Calculated properties

In2Ga2AlAs5 (space group I-4m2), +1.6% biaxial strain in the (001) plane, other dimensions held by DFT-HSE06 → calculated band gap 0.86 eV
CaPdGa₆ (space group P4/mmm), lattice parameters set to CaPdAl₆ values by MS-PBEl → density of states within about 0.2 eV of the Fermi level 0.310 states/eV per atom